Calculated properties

an adsorbed S atom on the Ru(10-11) surface (1.5 × 10¹⁴ S atoms/cm², lowest-energy position) was studied in rev-vdW-DF2, where its S vibrational frequency (lowest of three modes, frozen lattice) equals 212 cm^-1, its middle of the three vibrational frequencies of S (host atoms fixed) equals 226 cm^-1 and its S vib. freq. (fixed host, max. of 3 modes) equals 287 cm^-1.
Within rev-vdW-DF2, adsorbed CH3N(CH3)CH2CHCH2 on Ni–Si-terminated NiSi(010) (lattice constants ordered b < a < c) (remark: this method missed its lab check) is found to have an energy of adsorption (negative = exothermic) of -2.88 eV and a formation energy relative to CH4(g), NH3(g) and H2(g) of 2.47 eV.
the reaction Co(iPr-amd)2* → Co(CH3CH(CH3)NC(CH2)NCH(CH3)CH3)(iPr-amd)* + H* on Si-terminated CoSi2(111) precovered with 6.1 Co per nm² (1.49 nm² cell, iPr-amd: N,N'-diisopropylacetamidinate) was studied in optB88-vdW//rev-vdW-DF2 (remark: the same calculation in rev-vdW-DF2 missed its lab check on clean surfaces' barriers; the program warned about an electronic state), where its intrinsic activation energy of the surface step, from the adsorbed reactant equals 0.97 eV and its Ea,app (from the gas-phase reactant) equals -3.09 eV.
The etch step (*O)2SiF2 + ClF3(g) → (*O)SiF3 + *OClF2 (ClF3 breaking the Si-O back bond; once the site has reacted with 1 HF) on amorphous SiO2 with 4.1 OH per nm² (at the Si that starts bonded to F at 1.57, F at 1.58, O at 1.60 and O at 1.61 Å, whose 1.61 Å bond breaks, 1.45 nm² cell) was studied in transition-state theory on r2SCAN+rVV10 (remark: this method missed its lab check on barriers; a higher saddle may lie on the way; a lower path may exist; one patch of a glass that a learned potential made; one site of one small amorphous model; the surface is metastable, as it has a lower form), where its log10 of the reaction rate per free site in s⁻¹ from the gas phase at 1 Torr and 250 °C equals 0.7, its log10 of the reaction rate per free site in s⁻¹ from the gas phase at 1 Torr and 600 °C equals 0.7, its log10(k/s⁻¹) for barrier crossing from the adsorbed state at 25 °C equals 1.0, its log10(k/s⁻¹) for barrier crossing from the adsorbed state at 250 °C equals 5.6 and its log10(k/s⁻¹) for barrier crossing from the adsorbed state at 600 °C equals 8.0.
Cd-doped wurtzite ZnS with Cd on 16.7% of cation sites (0 GPa, Zn40Cd8S48 quasirandom supercell, single configuration) was studied in r2SCAN+rVV10, where its cell volume divided by the number of cation sites equals 40.44 Å3, its c/a equals 1.639 and its mean internal coordinate u equals 0.3745.
Within ωB97M-V/SMD//B3LYP-D4, TS1 for cleavage of the Si–N bond of SiF3–NHSiH3 (silicon nitride cluster model) by aqueous HF (4 further explicit waters, etchant at 1 mol/L, associative path; at this point: Si-F forms and H transfer) is found to have a Si–N(leaving group) Wiberg bond index of 0.85, an IAO atomic charge at the Si centre of 2.04 e, an IAO atomic charge on the departing N atom of -1.21 e and a Wiberg index for the partially formed Si-F bond of 0.13.
A C atom (bonded to 3 H and C) of intact adsorbed acetic acid on α-Al2O3 with a hydroxylated (1-102) facet carrying terminal OH at 4.1 nm⁻² and bridged OH at 4.1 nm⁻² (adsorbed at an areal density of 0.82/nm²) was studied in HSE06 ΔSCF on r2SCAN+rVV10 geometries (remark: a bond of the surface opens), where its C 1s core-level binding energy (CLBE, from the surface's pre-adsorption vacuum level, aligned to one measured peak) equals 290.06 eV.
Mo(N(CH3)2)4* → Mo(N(CH3)2)3* + N(CH3)2* on O-precovered Mo(321) (10.8 O nm⁻²) (surface cell area 1.67 nm²) was studied in optB88-vdW//rev-vdW-DF2 (remark: the same calculation in rev-vdW-DF2 missed its lab check on clean surfaces' barriers; the layer rearranges into a higher form than its reference, and a lower one may exist; the barrier may be far too high, as the path may not begin at the reactant's lowest pose), where its intrinsic activation energy of the surface step, from the adsorbed reactant equals 0.60 eV.
Within r2SCAN, intergranular magnesium diffusion along the Σ3(112)[1-10] symmetrical tilt boundary in fcc aluminum (remark: this method missed its lab check) is found to have an energy difference between substitutional Mg and the most stable state of Mg there of 0.00 eV, a relative energy of the substitutional Mg–vacancy pair on Al sites, referenced to the most stable Mg state there of 0.50 eV and an interstitial or interstitialcy Mg defect energy, with the most stable Mg state there as zero of 0.81 eV.
one Ca atom on free-standing monolayer 1T-TiS2 with two S vacancies, one in each face and as close as they can be was studied in RPBE on r2SCAN+rVV10 geometries (remark: not checked against measurements; the empty opening is metastable; the highest hop lies on one face, not in the crossing; assumes that the spin changes freely), where its barrier to cross the sheet from its landing position equals 1.35 eV.
Substitutional magnesium on the silicon site paired with substitutional aluminum on the silicon site in beta-Si3N4 (charge 0, spin 1/2, about C1 symmetry, nucleus: Mg with 4 N at 1.91 to 2.05 Å, part of the defect, 2.05 Å from the atom with the most spin) was studied in DD-PBE0 on HSE06 geometries (remark: the isotropic part lacks core polarization), where its isotropic part of the ²⁵Mg hyperfine tensor equals 2.79 MHz and its axial component b of the ²⁵Mg hyperfine tensor (A∥ = A_iso + 2b) equals -0.24 MHz.
interstitial O in amorphous InGaZnO4 of low density (5.53 g/cm³) (at a site where it rests at charge 0 as a peroxide ion, with O bonded to Zn at 2.00 Å, In at 2.16 Å, and O bonded to Zn at 2.06 Å, Zn at 2.11 Å, In at 2.28 Å, Fermi level at the conduction band minimum, against ½O2) was studied in HSE06 (remark: a learned potential made the glass; not checked against measurements, and a related check on crystals missed; one site in one model), where its formation energy in charge state 0 equals 0.78 eV.
An O atom (neighbours Ga at 1.87 Å (which has 4 O), Zn at 2.13 Å (5 O), Ga at 2.19 Å (5 O), In at 2.26 Å (6 O); 2.6 Å from the defect) at an O vacancy (charge +2; the missing O was bonded to 1 In and 2 Ga; nearest metals In at 2.2 Å, Ga at 2.4 Å, Ga at 2.8 Å, Ga at 2.9 Å and Zn at 3.0 Å) in amorphous 1:3:2 indium-gallium-zinc oxide was studied in r2SCAN with a full core hole (remark: such values missed their lab check; a learned potential made the glass), where its shift in the O K-edge absorption threshold with respect to the same atom without the defect equals 0.10 eV and its defect-induced shift of the same atom's O K-edge absorption centroid equals -0.25 eV.
gaseous pyridazine was studied in G0W0@ωB97X-D3(BJ)//ωB97X-D3(BJ) (remark: not checked against measurements), where its IE of occupied level 11, numbered from the top with degenerate levels merged equals 21.5 eV, its IE of occupied level 12, numbered from the top with degenerate levels merged equals 21.5 eV, its IE of occupied level 13, numbered from the top with degenerate levels merged equals 26.0 eV, its IE of occupied level 14, numbered from the top with degenerate levels merged equals 26.1 eV and its IE of occupied level 15, numbered from the top with degenerate levels merged equals 31.1 eV.
An O atom (of a hydroxyl; neighbours Ga at 1.88 Å (which has 4 O), In at 2.21 Å (6 O); H at 1.000 Å; 1.0 Å from the defect) at interstitial H (charge +1; as a hydroxyl; nearest metals Ga at 2.3 Å, In at 2.6 Å, Ga at 2.8 Å, Ga at 2.8 Å and Ga at 2.9 Å) in amorphous In-Ga-Zn oxide (In:Ga:Zn = 1:2:1) (1 eV broadening, energy scale calibrated to ZnO's measured peak) was studied in r2SCAN with a full core hole (remark: such values missed their lab check; a learned potential made the glass), where its photon energy at which the O K-edge absorption cross section first reaches 0.25 Mb equals 533.70 eV, its centroid energy of the O K-edge absorption spectrum between 528 and 548 eV equals 539.35 eV, its O K-edge XANES peak energy (peak 1 of 3) equals 535.5 eV, its O K-edge XAS peak position (peak 2 of 3) equals 537.7 eV and its energy of the 3rd of 3 peaks in the O K-edge XAS spectrum equals 539.9 eV.
An In atom (with a share of the trapped electrons; neighbours O at 2.14, 2.17, 2.21 and 2.39 Å; H at 2.30 Å; nearest metal Zn at 2.88 Å; 1.89 Å from the defect) at an O vacancy with one H 2.6 Å away (charge -1; as H on metal; the missing O was bonded to 2 In and 2 Zn; the metals nearest to the vacant site are Zn at 1.6 Å, In at 1.9 Å, In at 2.1 Å, Zn at 2.5 Å and Zn at 3.5 Å) in amorphous 2:1:1 indium-gallium-zinc oxide was studied in r2SCAN (remark: a learned potential made the glass; metals trap two of the electrons, and in HSE06 such forms are almost never as stable as charge +1), where its change in s-orbital occupation in the atomic sphere relative to the same atom in the defect-free structure equals 0.09.
Within r2SCAN, an extra Ti atom in amorphous Mo2C (relaxed from the largest voids, mean over sites) (remark: not checked against measurements; a learned potential made the glass) is found to have an incorporation energy with respect to bulk Ti of -0.10 eV.
RuCl4* scission to RuCl3* + Cl* on Al-terminated RuAl (100) precovered by 5.6 Cl nm⁻² (surface cell area 1.07 nm²) was studied in optB88-vdW//rev-vdW-DF2 (remark: the same calculation in rev-vdW-DF2 missed its lab check on clean surfaces' barriers; the barrier may be too high, as the path starts above the reactants' lowest state; the layer rearranges into a higher form than its reference, and a lower one may exist; the search may have missed a lower arrangement of the layer), where its intrinsic activation energy of the surface step, from the adsorbed reactant equals 0.84 eV, its Ea,app (from the gas-phase reactant) equals -4.12 eV and its coverage-induced shift of the transition-state energy from its clean-surface value, both relative to the gas phase equals 2.35 eV.
gaseous Cu(allyl)2 (name: bis(allyl)copper) was studied in G0W0@ωB97X-D3(BJ)//ωB97X-D3(BJ) (remark: not checked against measurements), where its IE of occupied level 13, numbered from the top with degenerate levels merged equals 13.0 eV, its IE of occupied level 14, numbered from the top with degenerate levels merged equals 13.2 eV, its IE of occupied level 15, numbered from the top with degenerate levels merged equals 13.2 eV, its IE of occupied level 16, numbered from the top with degenerate levels merged equals 13.3 eV, its IE of occupied level 17, numbered from the top with degenerate levels merged equals 13.4 eV and its IE of occupied level 18, numbered from the top with degenerate levels merged equals 14.7 eV.
Substitutional hafnium on the zirconium site paired with substitutional chlorine on the oxygen site in monoclinic ZrO2 (charge 0, spin 1/2, on the O site with 3 Zr at a mean 2.09 Å, about C1 symmetry, nucleus: Cl with 1 Hf at 2.42 Å, 2 Zr at 2.44 to 2.59 Å and 3 O at 2.65 to 2.70 Å, part of the defect, 2.44 Å from the atom with the most spin) was studied in DD-PBE0 on HSE06 geometries (remark: the sign means little, as η is near 1), where its ³⁵Cl quadrupole coupling constant equals 10.1 MHz.
Within HSE06 on r2SCAN geometries, an O atom (bonded to 4 In at 2.08 to 2.36 Å) in amorphous-phase In2O3 (pristine structure from quench run 5) (remark: such values missed their lab check; a learned potential made the glass) is found to have a C_Q(¹⁷O) of -3.59 MHz.
Within r2SCAN, a Ga atom (bonded to 4 O; 3.99 Å from the defect) at an O vacancy holding two H (charge 0; as two H on metals; the missing O was bonded to 2 Ga and 1 Zn; nearest metals Ga at 1.8 Å, Ga at 2.1 Å, Zn at 2.1 Å, Ga at 3.5 Å and Zn at 3.7 Å) in a-Ga-Zn-O (cation ratio Ga:Zn = 1:1) (remark: such values missed their lab check; a learned potential made the glass) is found to have a ⁷¹Ga NMR quadrupolar coupling parameter C_Q of 13.1 MHz and a ηQ of 0.14.
Within HSE06 on r2SCAN geometries, a Zn atom (bonded to 4 O; 3.34 Å from the defect) at interstitial H (charge -1; as H on metal; nearest metals Zn at 1.6 Å, Ga at 1.8 Å, Ga at 2.9 Å, Zn at 3.1 Å and Zn at 3.2 Å) in a-Ga-Zn-O (cation ratio Ga:Zn = 2:1) (remark: such values missed their lab check; a learned potential made the glass; usually not the lowest form at this charge) is found to have an electric quadrupole interaction constant C_Q(⁶⁷Zn) of -30.9 MHz.
An O atom (neighbours Ga at 1.90 Å (which has 4 O), Ga at 1.93 Å (4 O), Zn at 2.04 Å (4 O), In at 2.33 Å (5 O); 3.16 Å from the defect) at an O vacancy (charge 0; the missing O was bonded to 2 In and 2 Zn; nearest metals In at 1.5 Å, Zn at 1.8 Å, Zn at 2.2 Å, Ga at 3.0 Å and In at 3.1 Å) in amorphous In-Ga-Zn oxide (In:Ga:Zn = 1:1:4) was studied in r2SCAN ΔSCF (remark: not checked against measurements; a learned potential made the glass), where its O 1s core-level binding energy shift relative to the O average in the defect-free film equals 0.70 eV.
A Si atom (bonded to 1 H at 1.45 Å and 3 O at 1.62 to 1.65 Å; bonded to the added H; 1.9 Å into the amorphous SiO2 from the interface) at a regular Si-Si bond with added 2 H (charge 0; 1.2 Å into the amorphous SiO2 from the interface) in a stack of SiO2 on (001) silicon was studied in HSE06 (remark: one small model of the interface), where its silicon partial atomic charge (IAO scheme, ground state) equals 1.55 e.
Within r2SCAN ΔSCF, substitutional sulfur paired with substitutional magnesium in diamond (C) (charge 0, atom: S with 3 C at 1.74 Å and 1 Mg at 2.15 Å, part of the defect) (remark: such values missed their lab check, which had only other elements; one k-point can split like atoms by about 0.3 eV) is found to have a S 2p core-level shift with respect to S_C in the +2 charge state of -4.71 eV, a S 2p BE shift due to initial-state effects, relative to the S-on-C defect at q = +2 of -4.68 eV and a final-state screening term in ΔEB(S 2p) relative to S_C(q = +2) of -0.03 eV.
A C atom (in C9H9O3Ru; bonded to O and Ru) of the adsorbed product of the step Ru(dmbd)(CO)3 → C9H9O3Ru* + H* (Ru(dmbd)(CO)3 dissociates at a C-H bond of one of the diene's methyls; dmbd = 2,3-dimethylbutadiene) on Pt(111), with a quarter layer of O in fcc hollows (2×2) (coverage 0.94 per nm²) was studied in PBEsol ΔSCF on r2SCAN+rVV10 geometries (remark: not checked against measurements; the program warned about the relaxation's electronic state; the product may have lower forms), where its C 1s core-level shift (work function of the adsorbate-free surface added) with respect to C bound to O and Ru in gaseous Ru(dmbd)(CO)3 equals -0.81 eV.
Within HSE06, interstitial H near the interface of GeO2 on Ge(001) (1.9 Å into the amorphous GeO2 from interface 2, bonded to 1 O at charge +1, bonded to 1 Ge at charge -1) (remark: one site in one model; its rebonding leaves an atom further out short of a bond) is found to have a total spin moment in charge state -1 of 0.00 Bohr magnetons, a closest-neighbor bond length of the H atom, to Ge, charge state -1 of 1.514 angstrom and an IAO charge of the H atom, charge state -1 of -0.08 e.
thermal atomic layer deposition of NiAl on the Al/Ni-terminated NiAl(110) surface with Ni(iPr-DAD)2 followed by Al(CH3)3 and then H2 (doses: 10 Pa for 2 s then 100 Pa for 10 s then 100 Pa for 10 s, with 5 s purges, iPr-dad: 1,4-diisopropyl-1,4-diazabutadiene) was studied in a mean-field microkinetic model on rev-vdW-DF2 (worse than guessing on published processes) (remark: this model missed its lab check; the model has no sink for the precursor's carbon, so any that stays limits growth; no growth of NiAl, with solid AlN favoured; that may be false, as this functional puts deposition too far uphill), where its net growth per cycle (GPC) of Al at 100 °C equals 0.016 atoms/nm² and its net growth per cycle (GPC) of Ni at 100 °C equals 0.062 atoms/nm².
Si2H6 adsorbed on fluorinated rutile TiO2(110) with 5.2 terminal and 5.2 bridging F per nm² (molecular adsorption, coverage 0.87 nm⁻²) was studied in RPBE-D3//r2SCAN+rVV10 (remark: not checked against measurements; depends on the slab's thickness; the surface is metastable, as it has a lower form; at best metastable, as a reacted form is lower in r2SCAN+rVV10), where its adsorption energy, defined as E(adsorbate/surface) − E(surface) − E(free adsorbate) equals -0.27 eV.
Within r2SCAN+rVV10, (0001)-oriented wurtzite Ga0.67Sc0.33N between shorted (110)-oriented molybdenum electrodes (d = 8 cation planes, chain-ordered alloy (zigzag chains of the minority cation), bcc Mo with in-plane lattice fixed to the film's, single domain) (remark: not checked against measurements) is found to have a mean out-of-plane polar shift between the cation and anion sublattices in the bulk of 0.58 angstrom.
Si (Fd-3m) substitutionally doped with 1.5×10²¹ cm⁻³ Cd (3.12 at.%) (non-SOC calculation, ordered array of neutral impurities, host at its undoped r2SCAN lattice constants) was studied in TASK on r2SCAN geometries (remark: not checked against measurements; its carriers are neither clearly free nor bound), where its EC(doped) − EC(undoped) with the host cores aligned equals 0.178 eV, its band-unfolding weight of the CBM state equals 94 % and its atom-projected weight of Cd at the conduction band edge EC equals 3.2 %.